Relaxed structures from a DFT study of interstitial O at the C core of the 90° Shockley partial in SiC (F-43m)

They can include metastable forms and reference structures, such as a clean host or a free molecule. Learned potentials proposed many of the starting structures, and made any amorphous part.

The defect in the perfect supercell (C288OSi288, charge -1), relaxed in r2SCAN:
577
Lattice="16.0065 -15.0911 0 16.0065 15.0911 0 0 0 12.3218" pbc="T T T"
Si 16.006 -15.089 0.002
C 16.008 -13.2 0.001
Si 17.785 -12.577 0.001
C 12.453 -10.669 0.002
C 17.785 -10.69 0
Si 19.563 -10.066 0
Si 14.233 -10.05 0
C 8.89 -8.163 0.001
C 14.232 -8.166 0.001
C 19.565 -8.178 0
Si 21.343 -7.554 -0.001
Si 10.671 -7.539 0.001
Si 16.011 -7.543 0
C 10.671 -5.656 0.001
C 16.013 -5.658 -0.001
Si 7.109 -5.03 0.001
Si 12.451 -5.031 0
C 7.11 -3.146 0.001
C 12.452 -3.147 0
Si 3.549 -2.519 0
Si 8.89 -2.521 0.001
Si 14.232 -2.521 0
Si 24.874 -2.35 0.039
C 3.551 -0.634 0
C 8.891 -0.638 0.001
C 14.231 -0.637 0
C 19.568 -0.628 -0.001
C 30.234 -0.62 0
C 24.875 -0.498 0.043
Si 5.33 -0.009 0.001
Si 10.671 -0.015 0
Si 16.009 -0.005 0
Si 21.345 0.007 0.002
Si 26.681 0.06 0.009
C 5.329 1.874 0
C 10.672 1.867 0.001
C 16.008 1.881 0.001
C 21.343 1.894 0.002
C 26.68 1.934 0.007
Si 7.108 2.494 0.001
Si 12.452 2.492 0.002
Si 17.785 2.514 0.001
Si 23.116 2.539 0.006
Si 28.463 2.543 0.002
C 7.106 4.374 0.001
C 12.453 4.372 0.005
C 17.783 4.4 0.001
C 23.117 4.42 0.003
Si 8.887 4.985 0.004
Si 14.226 5.017 0.002
Si 19.561 5.032 0.001
Si 24.897 5.046 0.003
C 8.887 6.858 0.003
C 14.223 6.905 0.003
C 19.559 6.918 0.001
Si 10.697 7.407 0.047
Si 16 7.541 0.002
Si 21.337 7.55 0.001
C 15.997 9.428 0.001
C 21.336 9.434 0.001
Si 17.776 10.059 0.001
C 17.776 11.945 0
Si 14.213 12.577 -0.001
C 10.708 9.224 0.065
Si 15.118 -12.572 1.54
C 15.118 -10.685 1.541
C 20.452 -10.696 1.54
Si 16.897 -10.06 1.54
Si 11.561 -10.048 1.542
C 11.561 -8.165 1.542
C 16.899 -8.174 1.54
C 22.233 -8.185 1.538
Si 8 -7.539 1.542
Si 13.341 -7.541 1.541
Si 18.678 -7.547 1.54
C 8 -5.655 1.541
C 13.342 -5.658 1.54
C 18.682 -5.66 1.538
C 24.016 -5.673 1.53
Si 25.794 -5.054 1.513
Si 9.78 -5.03 1.541
Si 15.122 -5.032 1.539
Si 20.463 -5.033 1.534
C 4.44 -3.145 1.541
C 9.781 -3.147 1.541
C 15.122 -3.148 1.54
C 20.463 -3.144 1.535
C 25.784 -3.131 1.517
Si 6.22 -2.519 1.541
Si 11.561 -2.522 1.54
Si 16.901 -2.518 1.539
Si 22.243 -2.512 1.534
Si 27.557 -2.505 1.53
C 0.886 -0.629 1.541
C 6.22 -0.635 1.541
C 11.562 -0.639 1.541
C 16.899 -0.632 1.54
C 22.233 -0.619 1.544
C 27.563 -0.612 1.538
Si 2.664 -0.003 1.541
Si 8 -0.012 1.541
Si 13.342 -0.012 1.541
Si 18.677 -0.001 1.54
Si 29.343 0.009 1.539
C 2.666 1.884 1.541
C 8.001 1.871 1.542
C 13.342 1.87 1.543
C 18.675 1.886 1.541
C 29.345 1.897 1.54
Si 4.444 2.508 1.54
Si 9.782 2.492 1.544
Si 15.118 2.506 1.542
Si 20.452 2.519 1.542
Si 25.784 2.544 1.548
C 9.784 4.371 1.545
C 15.117 4.393 1.543
C 20.451 4.406 1.542
C 25.786 4.424 1.545
Si 6.224 5.018 1.54
Si 16.894 5.027 1.542
Si 22.227 5.042 1.544
C 16.892 6.914 1.542
C 22.227 6.926 1.542
Si 8.007 7.525 1.535
Si 13.337 7.529 1.547
Si 18.669 7.545 1.541
C 13.33 9.425 1.539
C 18.667 9.431 1.541
Si 15.106 10.057 1.54
Si 20.446 10.061 1.541
C 15.106 11.946 1.538
Si 16.887 12.575 1.54
Si 23.994 0.062 1.57
C 23.998 1.934 1.56
Si 11.572 4.977 1.56
C 11.582 6.839 1.579
C 16.004 -13.204 3.081
Si 17.783 -12.577 3.081
C 12.449 -10.683 3.081
C 17.785 -10.691 3.08
Si 14.228 -10.058 3.081
Si 19.564 -10.064 3.08
C 8.889 -8.164 3.083
C 14.23 -8.173 3.08
C 19.566 -8.178 3.079
Si 21.345 -7.551 3.078
Si 10.67 -7.54 3.082
Si 16.009 -7.546 3.08
C 10.671 -5.657 3.081
C 16.011 -5.661 3.079
C 21.348 -5.664 3.076
Si 7.109 -5.028 3.081
Si 12.451 -5.032 3.08
Si 17.791 -5.033 3.078
Si 23.128 -5.035 3.072
C 7.11 -3.145 3.081
C 12.452 -3.149 3.081
C 17.791 -3.147 3.078
C 23.126 -3.146 3.075
C 28.448 -3.142 3.075
Si 3.55 -2.516 3.081
Si 8.89 -2.52 3.081
Si 14.232 -2.522 3.08
Si 19.57 -2.516 3.077
Si 24.902 -2.512 3.072
C 3.553 -0.631 3.081
C 8.891 -0.637 3.081
C 14.232 -0.639 3.081
C 19.564 -0.629 3.081
C 24.895 -0.617 3.084
C 30.23 -0.626 3.08
Si 5.332 -0.005 3.081
Si 10.672 -0.013 3.082
Si 16.009 -0.006 3.08
Si 21.34 0.004 3.083
Si 26.674 0.011 3.081
Si 32.009 0.001 3.081
C 5.334 1.881 3.081
C 10.674 1.869 3.083
C 16.008 1.88 3.081
C 21.34 1.892 3.084
C 26.674 1.898 3.082
Si 7.113 2.506 3.081
Si 12.455 2.49 3.087
Si 17.785 2.513 3.081
Si 23.112 2.541 3.093
Si 28.454 2.522 3.081
C 7.114 4.392 3.08
C 12.459 4.368 3.095
C 17.784 4.4 3.082
C 23.114 4.422 3.088
Si 8.894 5.015 3.08
Si 14.23 5.019 3.085
Si 19.56 5.033 3.082
Si 24.895 5.044 3.085
C 8.895 6.903 3.079
C 14.229 6.908 3.086
C 19.559 6.919 3.082
Si 10.675 7.528 3.083
Si 16.004 7.543 3.083
Si 21.336 7.552 3.082
C 10.669 9.424 3.075
C 15.999 9.43 3.081
C 21.336 9.436 3.081
Si 12.443 10.059 3.077
Si 17.777 10.06 3.081
C 17.777 11.946 3.08
Si 14.219 12.577 3.079
Si 15.115 -12.575 4.621
C 15.117 -10.688 4.621
C 20.453 -10.694 4.62
Si 11.559 -10.055 4.622
Si 16.896 -10.062 4.62
C 11.56 -8.17 4.621
C 16.898 -8.176 4.62
C 22.234 -8.181 4.619
Si 7.999 -7.538 4.622
Si 13.34 -7.545 4.62
Si 18.677 -7.549 4.619
C 8 -5.654 4.622
C 13.341 -5.66 4.62
C 18.679 -5.662 4.619
C 24.012 -5.666 4.615
Si 9.78 -5.03 4.621
Si 15.121 -5.034 4.62
Si 20.458 -5.034 4.617
Si 25.79 -5.037 4.615
C 4.44 -3.144 4.621
C 9.781 -3.147 4.621
C 15.122 -3.149 4.62
C 20.457 -3.147 4.618
C 25.787 -3.145 4.615
Si 6.22 -2.517 4.621
Si 11.562 -2.522 4.621
Si 16.9 -2.519 4.619
Si 22.234 -2.517 4.616
Si 27.564 -2.513 4.618
C 0.884 -0.629 4.621
C 6.222 -0.632 4.621
C 11.563 -0.64 4.621
C 16.898 -0.633 4.621
C 22.231 -0.628 4.621
C 27.563 -0.624 4.621
Si 2.664 -0.002 4.621
Si 8.002 -0.007 4.621
Si 13.343 -0.015 4.622
Si 18.675 -0.002 4.621
Si 24.008 0.007 4.624
Si 29.341 0.003 4.62
C 2.666 1.884 4.621
C 8.003 1.878 4.621
C 13.345 1.867 4.624
C 18.673 1.885 4.622
C 24.005 1.897 4.624
C 29.342 1.89 4.621
Si 4.445 2.511 4.621
Si 9.783 2.502 4.62
Si 15.12 2.506 4.623
Si 20.45 2.519 4.623
Si 25.784 2.524 4.622
C 9.784 4.388 4.62
C 15.12 4.393 4.624
C 20.449 4.406 4.623
C 25.785 4.411 4.622
Si 6.225 5.022 4.62
Si 11.564 5.014 4.623
Si 16.896 5.028 4.623
Si 22.224 5.045 4.624
C 11.562 6.904 4.624
C 16.894 6.915 4.623
C 22.225 6.928 4.623
Si 8.006 7.537 4.618
Si 13.338 7.541 4.622
Si 18.67 7.546 4.622
C 13.332 9.43 4.622
C 18.668 9.432 4.622
Si 15.11 10.06 4.622
Si 20.446 10.063 4.622
C 15.109 11.948 4.621
Si 16.888 12.575 4.621
C 16.004 -13.204 6.161
Si 17.783 -12.578 6.161
C 12.448 -10.684 6.161
C 17.785 -10.691 6.161
Si 14.228 -10.059 6.161
Si 19.563 -10.065 6.16
C 8.889 -8.165 6.16
C 14.229 -8.173 6.161
C 19.565 -8.179 6.16
Si 21.344 -7.552 6.159
Si 10.669 -7.541 6.16
Si 16.008 -7.547 6.16
C 10.671 -5.657 6.161
C 16.01 -5.662 6.16
C 21.345 -5.665 6.158
Si 7.109 -5.028 6.161
Si 12.451 -5.033 6.161
Si 17.789 -5.033 6.159
Si 23.122 -5.038 6.155
C 7.11 -3.145 6.161
C 12.452 -3.149 6.161
C 17.789 -3.147 6.16
C 23.122 -3.149 6.157
C 28.448 -3.142 6.163
Si 3.55 -2.516 6.162
Si 8.891 -2.519 6.161
Si 14.232 -2.523 6.161
Si 19.567 -2.518 6.158
Si 24.898 -2.517 6.155
C 3.553 -0.631 6.161
C 8.892 -0.636 6.16
C 14.232 -0.64 6.162
C 19.565 -0.63 6.161
C 24.896 -0.624 6.163
C 30.229 -0.626 6.162
Si 5.332 -0.004 6.161
Si 10.672 -0.012 6.16
Si 16.009 -0.006 6.162
Si 21.342 0.002 6.161
Si 26.674 0.007 6.161
Si 32.009 0.001 6.161
C 5.334 1.881 6.16
C 10.674 1.872 6.159
C 16.009 1.88 6.162
C 21.34 1.89 6.161
C 26.674 1.895 6.162
Si 7.113 2.506 6.16
Si 12.454 2.497 6.159
Si 17.785 2.513 6.162
Si 23.114 2.533 6.158
Si 28.454 2.521 6.162
C 7.114 4.392 6.16
C 12.456 4.38 6.157
C 17.784 4.4 6.163
C 23.115 4.416 6.16
Si 8.894 5.016 6.16
Si 14.229 5.022 6.161
Si 19.56 5.033 6.163
Si 24.895 5.042 6.16
C 8.894 6.904 6.159
C 14.227 6.911 6.162
C 19.559 6.919 6.163
Si 10.672 7.532 6.158
Si 16.003 7.544 6.163
Si 21.336 7.552 6.163
C 10.667 9.425 6.163
C 15.998 9.431 6.164
C 21.336 9.436 6.162
Si 12.443 10.06 6.164
Si 17.777 10.061 6.163
C 17.777 11.947 6.162
Si 14.22 12.578 6.162
Si 15.117 -12.573 7.702
C 15.117 -10.686 7.701
C 20.452 -10.696 7.7
Si 11.56 -10.05 7.7
Si 16.896 -10.061 7.701
C 11.56 -8.167 7.701
C 16.897 -8.175 7.7
C 22.231 -8.186 7.7
Si 7.999 -7.539 7.701
Si 13.341 -7.543 7.701
Si 18.676 -7.549 7.7
C 8 -5.655 7.701
C 13.342 -5.659 7.701
C 18.678 -5.662 7.7
C 24.009 -5.676 7.695
Si 9.78 -5.03 7.701
Si 15.122 -5.033 7.701
Si 20.457 -5.035 7.7
Si 25.78 -5.048 7.706
C 4.44 -3.145 7.702
C 9.781 -3.147 7.701
C 15.122 -3.149 7.701
C 20.456 -3.147 7.699
C 25.783 -3.149 7.705
Si 6.22 -2.518 7.702
Si 11.561 -2.522 7.7
Si 16.9 -2.519 7.701
Si 22.234 -2.519 7.697
Si 27.558 -2.509 7.705
C 0.886 -0.629 7.701
C 6.221 -0.634 7.701
C 11.562 -0.638 7.7
C 16.899 -0.633 7.702
C 22.234 -0.626 7.7
C 27.562 -0.618 7.705
Si 2.664 -0.003 7.701
Si 8.001 -0.01 7.7
Si 13.342 -0.012 7.701
Si 18.677 -0.001 7.701
Si 24.002 0.038 7.689
Si 29.343 0.007 7.703
C 2.666 1.884 7.701
C 8.002 1.874 7.7
C 13.343 1.871 7.7
C 18.675 1.886 7.702
C 24.003 1.917 7.693
C 29.344 1.894 7.703
Si 4.444 2.508 7.701
Si 9.783 2.496 7.699
Si 15.119 2.507 7.701
Si 20.452 2.518 7.702
Si 25.785 2.538 7.698
C 9.784 4.378 7.697
C 15.118 4.394 7.702
C 20.451 4.405 7.702
C 25.786 4.419 7.699
Si 6.224 5.018 7.701
Si 11.567 4.996 7.692
Si 16.894 5.027 7.703
Si 22.227 5.041 7.701
C 11.57 6.875 7.684
C 16.892 6.914 7.703
C 22.227 6.925 7.702
Si 8.004 7.525 7.698
Si 13.338 7.537 7.702
Si 18.669 7.546 7.703
C 13.325 9.431 7.709
C 18.667 9.432 7.703
Si 15.106 10.059 7.705
Si 20.446 10.062 7.702
C 15.106 11.948 7.704
Si 16.887 12.575 7.703
Si 16.006 -15.089 9.241
C 16.007 -13.201 9.242
Si 17.785 -12.577 9.241
C 12.452 -10.671 9.241
C 17.785 -10.691 9.241
Si 14.232 -10.051 9.242
Si 19.562 -10.067 9.241
C 8.89 -8.163 9.241
C 14.232 -8.168 9.241
C 19.562 -8.18 9.24
Si 21.34 -7.558 9.239
Si 10.671 -7.539 9.241
Si 16.011 -7.544 9.241
C 10.671 -5.656 9.241
C 16.012 -5.659 9.241
C 21.348 -5.666 9.239
Si 23.132 -5.052 9.236
Si 7.11 -5.029 9.242
Si 12.451 -5.031 9.241
Si 17.791 -5.031 9.241
C 23.131 -3.152 9.24
C 7.11 -3.146 9.241
C 12.452 -3.148 9.241
C 17.791 -3.146 9.241
Si 3.549 -2.518 9.242
Si 8.89 -2.521 9.241
Si 14.232 -2.521 9.241
Si 19.57 -2.515 9.241
Si 24.868 -2.421 9.186
C 3.551 -0.633 9.242
C 8.891 -0.638 9.241
C 14.232 -0.637 9.241
C 19.568 -0.628 9.241
C 30.234 -0.62 9.243
C 24.889 -0.55 9.225
Si 5.33 -0.008 9.241
Si 10.671 -0.013 9.241
Si 16.009 -0.005 9.241
Si 21.345 0.005 9.241
Si 26.683 0.05 9.237
C 5.331 1.876 9.241
C 10.672 1.869 9.24
C 16.008 1.881 9.242
C 21.343 1.893 9.241
C 26.678 1.926 9.238
Si 7.11 2.497 9.241
Si 12.452 2.493 9.239
Si 17.785 2.513 9.242
Si 23.117 2.537 9.239
Si 28.461 2.539 9.242
C 7.109 4.379 9.24
C 12.454 4.374 9.237
C 17.784 4.4 9.243
C 23.117 4.419 9.241
Si 8.89 4.992 9.237
Si 14.227 5.019 9.242
Si 19.561 5.032 9.243
Si 24.896 5.045 9.241
C 8.889 6.871 9.235
C 14.224 6.906 9.242
C 19.559 6.918 9.243
Si 10.684 7.46 9.217
Si 16.001 7.542 9.243
Si 21.337 7.55 9.242
C 10.675 9.337 9.211
C 15.997 9.429 9.244
C 21.336 9.434 9.242
Si 17.776 10.059 9.243
C 17.776 11.945 9.242
Si 14.217 12.579 9.246
C 28.43 -3.135 9.255
Si 12.43 10.053 9.257
Si 15.13 -12.554 10.782
C 15.126 -10.673 10.782
C 20.443 -10.708 10.781
Si 16.902 -10.054 10.781
Si 11.562 -10.045 10.783
C 11.562 -8.163 10.782
C 16.901 -8.17 10.781
C 22.207 -8.22 10.78
Si 8 -7.538 10.782
Si 13.342 -7.54 10.781
Si 18.679 -7.545 10.781
C 23.975 -5.768 10.768
C 8 -5.655 10.782
C 13.342 -5.657 10.781
C 18.683 -5.659 10.78
Si 25.796 -5.478 10.803
Si 9.78 -5.03 10.782
Si 15.122 -5.031 10.781
Si 20.463 -5.031 10.779
C 4.439 -3.146 10.782
C 9.781 -3.147 10.782
C 15.122 -3.147 10.781
C 20.463 -3.143 10.779
C 25.782 -2.663 10.768
Si 6.219 -2.52 10.782
Si 11.561 -2.522 10.782
Si 16.901 -2.517 10.781
Si 22.243 -2.509 10.777
Si 27.614 -2.352 10.777
C 0.884 -0.631 10.782
C 6.22 -0.636 10.782
C 11.562 -0.639 10.781
C 16.9 -0.631 10.781
C 22.238 -0.619 10.781
C 27.611 -0.501 10.783
Si 2.662 -0.005 10.782
Si 8 -0.013 10.782
Si 13.341 -0.012 10.781
Si 18.678 0 10.782
Si 24.004 0.049 10.787
Si 29.375 0.06 10.783
C 2.663 1.88 10.782
C 8 1.869 10.781
C 13.341 1.871 10.782
C 18.676 1.886 10.782
C 24.005 1.926 10.782
C 29.365 1.932 10.783
Si 4.44 2.502 10.782
Si 9.781 2.489 10.781
Si 15.118 2.507 10.782
Si 20.453 2.519 10.783
Si 25.788 2.545 10.783
C 9.781 4.37 10.781
C 15.116 4.393 10.783
C 20.451 4.406 10.783
C 25.787 4.425 10.782
Si 6.212 4.996 10.781
Si 11.566 4.986 10.78
Si 16.893 5.027 10.783
Si 22.228 5.041 10.783
C 11.564 6.859 10.78
C 16.891 6.914 10.783
C 22.227 6.925 10.783
Si 7.971 7.455 10.78
Si 13.332 7.526 10.783
Si 18.669 7.545 10.783
C 13.326 9.418 10.782
C 18.667 9.431 10.783
Si 15.105 10.057 10.784
Si 20.446 10.06 10.783
C 15.106 11.945 10.783
Si 16.886 12.574 10.783
O 25.979 -3.969 11.222
C 21.357 -5.66 12.316
Si 17.792 -5.031 12.32
Si 23.146 -5.039 12.311
C 17.792 -3.145 12.32
C 23.15 -3.135 12.306
C 28.429 -3.135 12.305
Si 19.571 -2.515 12.318
Si 12.42 10.034 12.314
